{"formula": "amorphous HfO2 with 6.7 OH per nm²", "case": "diethylzinc adsorbed on a full inhibitor layer of (dimethylamino)trimethylsilane (bound by SiMe3(NMe2) + H* → SiC3H9* + C2H7N; 2.5 per nm²), 1.19 nm² cell", "xc": "optB88-vdW//r2SCAN+rVV10", "remark": "not checked against measurements; one patch of a glass that a learned potential made", "adsorption energy for molecular (undissociated) adsorption, negative if favorable [eV]": -0.71}
{"formula": "clean Cu(111)", "case": "tricarbonyl(1,3-cyclohexadiene)ruthenium adsorbed on a full inhibitor layer of acetic acid (bound by AcOH → C2H3O2* + ½ H2; 6.7 per nm²), less one molecule per cell,, simulation cell cross-section 1.48 nm²", "xc": "r2SCAN+rVV10", "remark": "not checked against measurements", "adsorption energy for molecular (undissociated) adsorption, negative if favorable [eV]": -0.68}
{"formula": "clean W(110)", "case": "(cyclopentadienyl)tris(dimethylamido)hafnium adsorbed on a full inhibitor layer of hexanethiol (bound by HexSH → C6H13S* + ½ H2; 6.1 per nm²), simulation cell cross-section 1.48 nm²", "xc": "r2SCAN+rVV10", "remark": "not checked against measurements", "adsorption energy for molecular (undissociated) adsorption, negative if favorable [eV]": -0.59}
{"formula": "Mo(110)-(2×1)-O (0.5 ML, threefold hollow sites)", "case": "tetrakis(dimethylamido)hafnium adsorbed on a full inhibitor layer of (dimethylamino)trimethylsilane (bound by SiMe3(NMe2) → SiC3H9* + C2H6N*; 1.1 per nm²), less one molecule per cell,, simulation cell cross-section 1.82 nm²", "xc": "optB88-vdW//r2SCAN+rVV10", "remark": "not checked against measurements", "adsorption energy for molecular (undissociated) adsorption, negative if favorable [eV]": -2.97}
{"formula": "amorphous Al2O3 with 7.2 OH per 100 Å² of surface", "case": "diethylzinc adsorbed on a full inhibitor layer of aniline (bound by aniline + OH* → C6H6N* + H2O; 4.5 per nm²), less one molecule per cell,, simulation cell cross-section 1.11 nm²", "xc": "HSE06-D3(BJ)//r2SCAN+rVV10", "remark": "not checked against measurements; crowded by its periodic images; one patch of a glass that a learned potential made; the slab has a lower form", "adsorption energy for molecular (undissociated) adsorption, negative if favorable [eV]": -0.63}
{"formula": "clean Co(0001)", "case": "MoCl5 adsorbed on a full inhibitor layer of butanethiol (bound by BuSH → C4H9S* + ½ H2; 6.1 per nm²), simulation cell cross-section 1.47 nm²", "xc": "r2SCAN+rVV10", "remark": "not checked against measurements; the adsorbed precursor is ionized, so this holds only at about one per cell", "adsorption energy for molecular (undissociated) adsorption, negative if favorable [eV]": -1.23}
{"formula": "F-terminated TiN(111) (a full F monolayer on the sites of the next N layer)", "case": "tetrakis(dimethylamido)hafnium adsorbed, simulation cell cross-section 0.93 nm²", "xc": "rev-vdW-DF2//r2SCAN+rVV10", "remark": "not checked against measurements", "adsorption energy for molecular (undissociated) adsorption, negative if favorable [eV]": -0.55}
{"formula": "clean Pt(111)", "case": "HfCl4 adsorbed on a full inhibitor layer of pyridine (bound by pyridine → C5H4N* + ½ H2; 4.2 per nm²), less one molecule per cell,, simulation cell cross-section 1.67 nm²", "xc": "rev-vdW-DF2//r2SCAN+rVV10", "remark": "not checked against measurements; it binds more strongly between the inhibitors", "adsorption energy for molecular (undissociated) adsorption, negative if favorable [eV]": -0.69}